crystal, space group, system, theory, result
Si5C, Imm2, pressurized to 6 GPa, DFT (PBEsol), maximum distance from Si to its first-shell neighbors 2.308 Å; relative volume change -4.652 %
ordered Sn0.25Si0.75, Cmcm, -2.25% (100) biaxial strain, DFT (PBEsol), maximum distance from Si to its first-shell neighbors 2.519 Å; εzz (z normal to the (100) plane) 1.937 %
SiGeN2O, P1, -0.75% (001) biaxial strain, HSE06 hybrid DFT, maximum distance from Si to its first-shell neighbors 1.745 Å; εzz (z normal to the (001) plane) 0.325 %
SiC, Imm2, pressurized to 4 GPa, r2SCAN meta-GGA, maximum distance from Si to its first-shell neighbors 1.941 Å; relative volume change -1.974 %
HP1-SiS2, -, uniaxial strain ε = +2.4% along [010], HSE06+D3, maximum distance from Si to its first-shell neighbors 2.134 Å
open-framework Si (Si24), Cmcm, +1% (010) biaxial strain, HSE06 hybrid DFT, maximum distance from Si to its first-shell neighbors 2.386 Å; εzz (z normal to the (010) plane) -0.390 %
Si7C, Amm2, -, DFT (PBEsol), maximum distance from Si to its first-shell neighbors 2.387 Å
SiO2, P21/c, -1.6% (001) biaxial strain, r2SCAN meta-GGA, maximum distance from Si to its first-shell neighbors 1.614 Å
CrB-type YSi, -, +3% (100) biaxial strain, r2SCAN meta-GGA, maximum distance from Si to its first-shell neighbors 2.563 Å; εzz (z normal to the (100) plane) -1.814 %
GeSiO4, Cmmm, -, r2SCAN meta-GGA, maximum distance from Si to its first-shell neighbors 1.795 Å
Si2CGe, Pmn21, +1.2% uniaxial strain along [010], r2SCAN meta-GGA, maximum distance from Si to its first-shell neighbors 2.003 Å; mean transverse strain ε_trans -0.446 %
Cu2CdSiS2Te2, C2, uniaxial strain ε = +2% along [001], HSE06 hybrid DFT, maximum distance from Si to its first-shell neighbors 2.165 Å; mean transverse strain ε_trans -0.740 %
ZrSi2, Cmcm, uniaxial strain ε = +1.5% along [100], r2SCAN meta-GGA, maximum distance from Si to its first-shell neighbors 2.993 Å; mean transverse strain ε_trans -0.397 %